Computed values

Crystal; Symmetry; Case; Method; Remark; Result; measured
Pr3Ta2N6; I4/mmm; -; r²SCAN; -; volume 15 Å³ per atom; -
LiMo2O4; P21/c; -; r²SCAN; -; net moment 0.0 μB per atom; -
BaSrBi2O6; R3; -; r²SCAN; -; net moment 0.0 μB per atom; -
CoRh; P4/nmm; -; GGA-PBEsol; -; net moment 0.0 μB per atom; -
Mg2Zr7Pt; P4/mmm; -; r²SCAN; -; volume 22 Å³ per atom; -
Nb3TeI7; P3m1; -; HSE06+D3; -; net moment 0.0 μB per atom; -
YbLuGa4; P-3m1; -; r²SCAN; -; "density 8.94 g/cm³; energy above competing phases 27 meV/atom; cohesive energy 3.58 eV/atom; states at Fermi level 0.49 per eV per atom"; -
orthorhombic gadolinium scandate; -; -; r²SCAN; -; calculated band gap 4.6 eV; -
Lu2CdSe4; Fd-3m; start: HSE06; G₀W₀@HSE06; -; "least direct gap by G0W0 from HSE06 2.20 eV; excess of the least direct gap over the band gap by G0W0 from HSE06 0.00 eV"; -
Na3Cr4O8; R3m; -; r²SCAN; the magnetic order is undecided; "largest atomic moment 2.36 μB; magnetisation 0.36 T; lead of parallel spins over the best other order -5 meV per magnetic atom"; -
Sc9Be4Si8Te3; P-62m; -; r²SCAN; -; net moment 0.0 μB per atom; -
KMn2SnO6; Ama2; -; r²SCAN+rVV10; -; net moment 0.0 μB per atom; -
Ag2Pd3O8; Cm; -; GGA-PBEsol; -; volume 12 Å³ per atom; -
MnPtBe; Cmcm; -; r²SCAN; -; "density 11.60 g/cm³; energy above competing phases -8 meV/atom; cohesive energy 4.88 eV/atom; states at Fermi level 0.33 per eV per atom"; -
CsMg4Sb2P; P4/mmm; -; r²SCAN+rVV10; -; net moment 0.0 μB per atom; -
KTl3F6; Fm-3m; -; HSE; -; calculated band gap 5.6 eV; -
SrCaCu; Cmcm; -; r²SCAN; -; net moment 0.0 μB per atom; -
α-Zr2N2S; -; -; diffusion Monte Carlo on cohesion (with LDA's fixed nodes); -; cohesive energy by diffusion Monte Carlo 6.97 eV per atom; -
In2S3 (indium sulfide); Pmmn; -; GGA-PBE; -; net moment 0.0 μB per atom; -
BeCO3; Ama2; -; r²SCAN0; -; energy of formation -2.1 eV per atom; BeCO3 (phase not stated): formation enthalpy = -234.6 kcal/mol (298 K)
SrBr2 (strontium bromide); P21/m; -; r²SCAN; -; calculated band gap 5.0 eV; -
TiBeSi; Pnma; -; r²SCAN; -; bulk modulus 145 GPa; -
Li3CrI4Br2; C2; -; r²SCAN+rVV10; the magnetic order is undecided; net moment 0.3 μB per atom; -
SrHgZn; P63/mmc; -; r²SCAN; -; states at Fermi level 0.65 per eV per atom; -
ZrCuGa; P63mc; -; GGA-PBE; -; net moment 0.0 μB per atom; -
NiCoO2; P4/mmm; -; r²SCAN+U+rVV10; -; net moment 0.0 μB per atom; -
LiLaTiO4; I-4; -; r²SCAN; -; energy of formation -3.2 eV per atom; -
Cr2O2(TeO3); Ama2; -; r²SCAN+U; -; volume 12 Å³ per atom; -
KCr2F5; P4/mmm; -; r²SCAN+U+rVV10; -; "largest atomic moment 2.89 μB; magnetisation 0.00 T; lead of parallel spins over the best other order -166 meV per magnetic atom"; -
Li3W3N5; R3m; -; r²SCAN; -; volume 9 Å³ per atom; -
Mg2P3I; C2/c; -; r²SCANh; -; "calculated least direct gap 2.63 eV; density 3.15 g/cm³; energy above competing phases 66 meV/atom"; -
In2GaAl2P5; I-4m2; -; r²SCAN+rVV10; -; volume 22 Å³ per atom; -